Compound  Symmetry  Case  Functional  Result
In4Ga3AlSb8  Cm, monoclinic  cadmium substitutional on gallium (Cd_Ga) (site 2 of 3), 1-in-6 replacement  HSE06 hybrid DFT  calculated electronic gap between occupied and empty levels 0.000 eV
β-FeSi2  -  chlorine substitutional on iron (Cl_Fe) (site 2 of 2), 1-in-16 replacement  r2SCAN meta-GGA  calculated electronic gap between occupied and empty levels 0.135 eV
BaSi2  P4_332, cubic  -  r2SCAN+D3(BJ)-ATM  calculated electronic gap between occupied and empty levels 0.172 eV
In3Ga5Sb8  Pmm2, orthorhombic  neutral antimony-site vacancy (V_Sb) (site 1 of 6), periodic cell with 32 atoms  HSE06 hybrid DFT  calculated electronic gap between occupied and empty levels 0.000 eV
Al6C3N2  R-3m, rhombohedral  -  HSE06 hybrid DFT  calculated electronic gap between occupied and empty levels 0.440 eV
In5GaPSb5  Cm, monoclinic  neutral indium-site vacancy (V_In) (site 5 of 5), periodic cell with 36 atoms  HSE06 hybrid DFT  calculated electronic gap between occupied and empty levels 0.000 eV
Al3P2As  P3m1, trigonal  germanium substitutional on arsenic (Ge_As), 1-in-4 replacement  HSE06 hybrid DFT  calculated electronic gap between occupied and empty levels 0.000 eV
YPt2B  P3_212, trigonal  aluminum substitutional on platinum (Al_Pt), 1-in-18 replacement  DFT (PBEsol)  calculated electronic gap between occupied and empty levels 0.000 eV
Mo3Zn2N  P4132  P substituting for N, 1 in 4  DFT-LDA  calculated electronic gap between occupied and empty levels 0.000 eV
Pb8S5Se3  P1, triclinic  antimony substitutional on lead (Sb_Pb) (site 3 of 8), 1-in-16 replacement  HSE06 hybrid DFT  calculated electronic gap between occupied and empty levels 0.000 eV
rhombohedral BaBiO3  -  tantalum substitutional on barium (Ta_Ba), 1-in-8 replacement  r2SCAN+SOC  calculated electronic gap between occupied and empty levels 0.000 eV
Sn5Ge4Si7  Pm, monoclinic  neutral tin-site vacancy (V_Sn) (next to 1 Ge, 2 Si and 1 Sn), periodic cell with 32 atoms  DFT (PBEsol)  calculated electronic gap between occupied and empty levels 0.000 eV
Sn2GeSeTe2  P3m1, trigonal  phosphorus substitutional on selenium (P_Se) (next to 6 Sn), 1-in-6 replacement  DFT (PBEsol)  calculated electronic gap between occupied and empty levels 0.000 eV
MgVO3  Cmcm, orthorhombic  indium substitutional on vanadium (In_V), 1-in-6 replacement  DFT (PBEsol)  calculated electronic gap between occupied and empty levels 0.025 eV
SrBi2O6  P-31m  -  r2SCAN+SOC  calculated electronic gap between occupied and empty levels 1.814 eV
Al3NP2  Imm2  Ge substituting for N, 1 in 9  HSE06 hybrid DFT  calculated electronic gap between occupied and empty levels 0.000 eV; total magnetic moment per cell 1 μ_B; max. atomic spin moment m_s 0.278 μ_B